wurtzite ZnO doped with 8.33% Ca on the cation sites, fully relaxed, single Zn44Ca4O48 SQS by HSE06 (remark: this method missed its lab check) -> calculated energy band gap (counting any defect levels) 2.74 eV